First-principles data

We ran r²SCAN on HfRh2 (Cmmm, #65) and found that its mean atomic volume is 15.7 Å^3/atom.
We ran r²SCAN on Ti2TaRh3 (P4/mmm, #123) and found that its mean atomic volume is 15.0 Å^3/atom.